Calculated properties

Ta4Pd3S16 (space group C2/m) was studied in r2SCAN+rVV10, where its average net Bader charge per Pd atom equals 0.48 e, its average net Bader charge per Ta atom equals 2.13 e and its average net Bader charge per S atom equals -0.62 e. CeRb3Te6Y2 (space group C2/m, monoclinic) was studied in r2SCAN+rVV10, where its average net Bader charge per Rb atom equals 0.78 e, its average net Bader charge per Ce atom equals 1.72 e, its average net Bader charge per Y atom equals 1.89 e and its average net Bader charge per Te atom equals -1.31 e. BBi2Ti6 (space group P-62m, hexagonal) was studied in r²SCAN, where its average net Bader charge per Ti atom equals 0.92 e, its average net Bader charge per B atom equals -2.26 e and its average net Bader charge per Bi atom equals -1.62 e. nickel digermanide (NiGe2) (space group Fm-3m, cubic) was studied in r²SCAN, where its average net Bader charge per Ni atom equals -0.33 e and its average net Bader charge per Ge atom equals 0.16 e. Within r²SCAN, Rh5S8Zn (space group F-43m, cubic) is found to have an average net Bader charge per Zn atom of 0.93 e, an average net Bader charge per Rh atom of 0.60 e and an average net Bader charge per S atom of -0.49 e. Within r²SCAN, AsCu2S3 (space group Cc, monoclinic) is found to have an average net Bader charge per Cu atom of 0.60 e, an average net Bader charge per As atom of 0.87 e and an average net Bader charge per S atom of -0.69 e. Within r²SCAN, BaO12P4Rb2 (space group I-4, tetragonal) is found to have an average net Bader charge per Rb atom of 0.91 e, an average net Bader charge per Ba atom of 1.71 e, an average net Bader charge per P atom of 3.85 e and an average net Bader charge per O atom of -1.58 e. Rh3Ti2Zn (space group P4/mmm, tetragonal) was studied in r²SCAN, where its average net Bader charge per Ti atom equals 1.52 e, its average net Bader charge per Rh atom equals -1.12 e and its average net Bader charge per Zn atom equals 0.32 e. AgBHf (space group P-3m1, trigonal) was studied in r²SCAN, where its average net Bader charge per Hf atom equals 1.40 e, its average net Bader charge per Ag atom equals -0.45 e and its average net Bader charge per B atom equals -0.95 e. Al3As2CuSe2 (space group P-4m2, tetragonal) was studied in r²SCAN, where its average net Bader charge per Cu atom equals 0.41 e, its average net Bader charge per Al atom equals 2.13 e, its average net Bader charge per As atom equals -2.09 e and its average net Bader charge per Se atom equals -1.30 e. Within r2SCAN+rVV10, Np2Rb3Te6Y (space group C2/m, monoclinic) is found to have an average net Bader charge per Rb atom of 0.78 e, an average net Bader charge per Y atom of 1.88 e, an average net Bader charge per Np atom of 1.69 e and an average net Bader charge per Te atom of -1.27 e. Within r²SCAN, In15Sc4Y (space group P4/mmm, tetragonal) is found to have an average net Bader charge per Y atom of 1.45 e, an average net Bader charge per Sc atom of 1.38 e and an average net Bader charge per In atom of -0.46 e. Within r2SCAN+U+rVV10, ZnCo2Cl6 (space group C2/c) is found to have an average net Bader charge per Zn atom of 1.19 e, an average net Bader charge per Co atom of 1.24 e and an average net Bader charge per Cl atom of -0.61 e. ScAu8Zn4 (space group I4/mmm) was studied in r²SCAN, where its average net Bader charge per Sc atom equals 1.76 e, its average net Bader charge per Au atom equals -0.51 e and its average net Bader charge per Zn atom equals 0.58 e. C2H8NCl (space group P2_1/m, monoclinic) was studied in r2SCAN+rVV10, where its average net Bader charge per C atom equals 0.13 e, its average net Bader charge per H atom equals 0.21 e, its average net Bader charge per N atom equals -1.15 e and its average net Bader charge per Cl atom equals -0.77 e. Within r²SCAN, AlH6Rb3 (space group Fm-3m, cubic) is found to have an average net Bader charge per Rb atom of 0.80 e, an average net Bader charge per Al atom of 2.35 e and an average net Bader charge per H atom of -0.79 e. F6Fr2Si (space group Fm-3m, cubic) was studied in r²SCAN, where its average net Bader charge per Fr atom equals 0.96 e, its average net Bader charge per Si atom equals 3.41 e and its average net Bader charge per F atom equals -0.89 e. SnTe4Zn2 (space group P-42m, tetragonal) was studied in r2SCAN+rVV10, where its average net Bader charge per Zn atom equals 0.56 e, its average net Bader charge per Sn atom equals 0.80 e and its average net Bader charge per Te atom equals -0.48 e. Ge2NaPd2 (space group I4/mmm, tetragonal) was studied in r²SCAN, where its average net Bader charge per Na atom equals 0.84 e, its average net Bader charge per Pd atom equals -0.48 e and its average net Bader charge per Ge atom equals 0.07 e. O33PTa12 (space group C2, monoclinic) was studied in r²SCAN, where its average net Bader charge per Ta atom equals 3.07 e, its average net Bader charge per P atom equals 3.90 e and its average net Bader charge per O atom equals -1.23 e. Within r2SCAN+rVV10, BaCl4LiRb (space group P2_1/m, monoclinic) is found to have an average net Bader charge per Rb atom of 0.86 e, an average net Bader charge per Li atom of 0.89 e, an average net Bader charge per Ba atom of 1.63 e and an average net Bader charge per Cl atom of -0.84 e. Within r²SCAN, ordered SnAs0.5P0.5 (space group Amm2, orthorhombic) is found to have an average net Bader charge per Sn atom of 0.80 e, an average net Bader charge per As atom of -0.73 e and an average net Bader charge per P atom of -0.88 e. Br5CuLiNa2 (space group Cmc2_1, orthorhombic) was studied in r2SCAN+U+rVV10, where its average net Bader charge per Na atom equals 0.89 e, its average net Bader charge per Li atom equals 0.91 e, its average net Bader charge per Cu atom equals 0.76 e and its average net Bader charge per Br atom equals -0.69 e. SnSr2Zn2 (space group C2/m, monoclinic) was studied in r²SCAN, where its average net Bader charge per Sr atom equals 1.30 e, its average net Bader charge per Zn atom equals -0.71 e and its average net Bader charge per Sn atom equals -1.20 e. Au3GeV12 (space group Pmmm, orthorhombic) was studied in r²SCAN, where its average net Bader charge per V atom equals 0.63 e, its average net Bader charge per Au atom equals -2.03 e and its average net Bader charge per Ge atom equals -1.42 e. O6SnSr2Zr (space group P2_1/c, monoclinic) was studied in r²SCAN, where its average net Bader charge per Sr atom equals 1.62 e, its average net Bader charge per Zr atom equals 2.65 e, its average net Bader charge per Sn atom equals 2.57 e and its average net Bader charge per O atom equals -1.41 e. SrTiSiO5 (space group C2/c) was studied in r²SCAN, where its average net Bader charge per Sr atom equals 1.65 e, its average net Bader charge per Ti atom equals 2.39 e, its average net Bader charge per Si atom equals 3.31 e and its average net Bader charge per O atom equals -1.47 e. Within r2SCAN+U, Ga2O6VZn (space group C2/c, monoclinic) is found to have an average net Bader charge per Zn atom of 1.36 e, an average net Bader charge per Ga atom of 1.98 e, an average net Bader charge per V atom of 2.19 e and an average net Bader charge per O atom of -1.25 e. HgP2 (space group Pna2_1, orthorhombic) was studied in r²SCAN, where its average net Bader charge per Hg atom equals 0.24 e and its average net Bader charge per P atom equals -0.12 e. Within r²SCAN, Ca3PdPt8 (space group R3m, rhombohedral) is found to have an average net Bader charge per Ca atom of 1.43 e, an average net Bader charge per Pd atom of -0.05 e and an average net Bader charge per Pt atom of -0.53 e. Within r2SCAN+rVV10, BiCaNO5 (space group Imm2, orthorhombic) is found to have an average net Bader charge per Ca atom of 1.61 e, an average net Bader charge per Bi atom of 1.93 e, an average net Bader charge per N atom of 0.88 e and an average net Bader charge per O atom of -0.89 e. Co2Ni9Zn (space group P4/mmm, tetragonal) was studied in r²SCAN, where its average net Bader charge per Co atom equals 0.23 e, its average net Bader charge per Ni atom equals -0.08 e and its average net Bader charge per Zn atom equals 0.30 e.